First-principles data

According to HSE06, the (1 0 -1) face of monoclinic Bi3AsSe3 (No. 11) (terminated by a half layer of Bi over Se, a half layer of As, a half layer of Bi and Bi, from the bulk band edges) has an electron affinity of 3.71 eV.